- one Ir atom adsorbed on the Cu(110) slab with an applied equibiaxial tensile strain of 1.5%: transition-state theory on RPBE with r²SCAN+rVV10's prefactor (remark: not checked against measurements; the adatom is metastable, as it's lower once it enters or rearranges the surface; the prefactor is assumed, and may be tenfold off) single-path rate of place exchange between adatom and surface atom at 25 °C 3.6e+07 s⁻¹, single-path rate of place exchange between adatom and surface atom at 100 °C 3.2e+08 s⁻¹, single-path rate of place exchange between adatom and surface atom at 250 °C 4e+09 s⁻¹, single-path rate of place exchange between adatom and surface atom at 400 °C 1.6e+10 s⁻¹